DD-RSH-CAM predicts that sulfur substituting for oxygen (site 1 of 2) in barium peroxide (BaO₂) in Cmce, orthorhombic (1 in 16) has a theoretical widest gap in the density of states around EF of 5.724 eV and a theoretical ε(lowest unoccupied) − ε(highest occupied) of 5.724 eV.
HSE06 gives CaH₂O₂ in P3̄m1, trigonal a theoretical widest gap in the density of states around EF of 6.034 eV and a theoretical ε(lowest unoccupied) − ε(highest occupied) of 6.034 eV.
HSE06 predicts that aluminum substituting for germanium in GeHfO₃ in R3m, rhombohedral (1 in 7) has a theoretical widest gap in the density of states around EF of 2.394 eV, a theoretical ε(lowest unoccupied) − ε(highest occupied) of 2.394 eV, a total magnetic moment per cell of 1 μB and a maximum site-projected spin moment of 0.142 μB.
LDA predicts that Zn₂MgS₃ in I4̄m2, tetragonal has a theoretical widest gap in the density of states around EF of 2.246 eV and a theoretical ε(lowest unoccupied) − ε(highest occupied) of 2.246 eV.
PBEsol+D3(BJ) gives pyrite-type GeN2 in Pa-3 a theoretical widest gap in the density of states around EF of 2.390 eV and a theoretical ε(lowest unoccupied) − ε(highest occupied) of 2.390 eV.
r²SCAN+SOC predicts that cadmium substituting for silver in silver nitrate (AgNO₃) in P2₁2₁2, orthorhombic (1 in 8) has a theoretical widest gap in the density of states around EF of 2.172 eV and a theoretical ε(lowest unoccupied) − ε(highest occupied) of 0.000 eV.
r²SCANh gives rhenium substituting for indium in chalcopyrite copper indium diselenide (1 in 8) a theoretical widest gap in the density of states around EF of 0.565 eV and a theoretical ε(lowest unoccupied) − ε(highest occupied) of 0.565 eV. Measurements on undoped CuInSe2 (chalcopyrite, I-42d) find a band gap of 0.98 eV.
HSEsol gives MnCaGe₂O₇ in C2, monoclinic a theoretical widest gap in the density of states around EF of 2.737 eV, a theoretical ε(lowest unoccupied) − ε(highest occupied) of 2.737 eV and a maximum site-projected spin moment of 2.730 μB.
HSE06 gives Al₆GaScN₈ in Pm, monoclinic a theoretical widest gap in the density of states around EF of 4.972 eV and a theoretical ε(lowest unoccupied) − ε(highest occupied) of 4.972 eV.
HSE06 gives Zn10STe9 in Cm a theoretical widest gap in the density of states around EF of 1.723 eV and a theoretical ε(lowest unoccupied) − ε(highest occupied) of 1.723 eV.
MS1 predicts that Fr2KFeF6 in Fm-3m has a theoretical widest gap in the density of states around EF of 2.743 eV and a theoretical ε(lowest unoccupied) − ε(highest occupied) of 2.743 eV.
AM05 gives thortveitite-type indium disilicate a theoretical widest gap in the density of states around EF of 3.038 eV and a theoretical ε(lowest unoccupied) − ε(highest occupied) of 3.038 eV.
HSE06 gives neutral antisite palladium on the selenium sublattice in Pd₃K₂Se₄ in Fddd, orthorhombic (36-atom cell) a theoretical widest gap in the density of states around EF of 1.326 eV and a theoretical ε(lowest unoccupied) − ε(highest occupied) of 1.326 eV.
HSE06 predicts that V substituting for Si (site 4 of 4) in SiO2 in C2 (5% V) (remark: doubtful) has a theoretical widest gap in the density of states around EF of 2.925 eV. When undoped SiO2 (phase not stated) is measured, the band gap is 9.0 eV (300 K).
HSE06 gives a neutral silicon vacancy in CdAg₂SiSeTe₃ in Cm, monoclinic (32-atom cell) a theoretical widest gap in the density of states around EF of 0.830 eV and a theoretical ε(lowest unoccupied) − ε(highest occupied) of 0.000 eV.
HSE06 gives selenium substituting for tellurium (site 3 of 5) in ZnHg₃MgTe₅ in Cm, monoclinic (1 in 15) a theoretical widest gap in the density of states around EF of 0.540 eV and a theoretical ε(lowest unoccupied) − ε(highest occupied) of 0.540 eV.